| crystal | symmetry | theory | result |
|---|---|---|---|
| ThCoGa3 | No. 107 | LDA | average volume per atom 17.2 Å3/atom |
| MoS2, doped with 10^15.7 cm⁻³ Ta, grown at 400 °C with anion share 1 | - | VASP (PBEsol with hybrid band edges) | log10 p (cm^-3) 15.46; log10 of the solubility limit in cm⁻³ 19.25; supersaturation in energy terms -0.809 eV |
| LiHg4Po5 | I-4 | r2SCAN+rVV10 | magnetic moment per atom 0.00 μ_B/atom |
| H in W containing 25 ppm of vacancies at 500 °C | - | Our DFT code (LDA) | migration energy barrier 0.152 eV; trap binding energy (E_B) 1.24 eV; log₁₀[K_S,app/(mol m⁻³ Pa^−½)] -0.848; decimal logarithm of the permeability coefficient Φ in mol s⁻¹ m⁻¹ Pa^(−½) -12.85 |